First-principles data

Crystal & Space group & Method & Remark & Electron band mass [m0] \\
\hline
K2RbGd3S6 & C2/m, no. 12 & r²SCAN & doubtful & 0.55 \\
Al2TeSe4 & I4/m, no. 87 & r²SCAN & - & 0.72 \\
AgGeTaO5 & C2/c & r²SCAN+D3(BJ)-ATM & - & 0.56 \\
Ag2ThSr2S5 & C2/m, no. 12 & r²SCAN+D4 & - & 0.59 \\
CuGd3O6 & P-1, no. 2 & r²SCAN & - & 1.99 \\
PtSnHfS6 & P3m1, no. 156 & r²SCAN & - & 0.53 \\
BAlN2 & R3m, no. 160 & mBJ & - & 0.44 \\
Zn2Hg2CdTe5 & R3m, no. 160 & MGGAC & - & 0.12 \\
TlKCs2F4 & Cm, no. 8 & DFT-LDA & - & 0.72 \\
Sc2H2ClBr3 & P3m1, no. 156 & r²SCAN & - & 1.94 \\
MgSrAsO4F & C2/c, no. 15 & r²SCAN & - & 0.47 \\
CaN2Cl2 & C2/m & optB86b-vdW & - & 2.26 \\
AlIn2ScN4 & Cmmm, no. 65 & DFT-LDA & doubtful & 0.25 \\
SrCaMgTeO6 & Cm & DFT-LDA & - & 0.48 \\
ScNaSSe & R3m & LAK & - & 0.99 \\
ordered Cs0.5K0.5H & R3m, no. 160 & r²SCAN & - & 0.47 \\
ordered RbCl0.25Br0.75 & Pm-3m, no. 221 & r²SCAN+SOC & - & 0.40 \\
ordered PbSe0.8Te0.2 & C2/m, no. 12 & r²SCAN+rVV10 & doubtful & 0.15 \\
Al3InSb2P2 & P3m1, no. 156 & r²SCAN & - & 0.15 \\
Mg2ScNbO6 & Fm-3m & r²SCAN & - & 0.32 \\
CuNO3 & R-3c & TASK & doubtful & 7.14 \\
SrAlSiP3 & P21 & r²SCAN & - & 0.67 \\
BiSb3SeTe5 & Pm, no. 6 & r²SCAN+D3(BJ) & doubtful: the gap is so narrow that the bands may be inverted & 0.11 \\
HgCdPdRb2Cl8 & Cm, no. 8 & r²SCAN+D3(BJ)-ATM & doubtful & 2.72 \\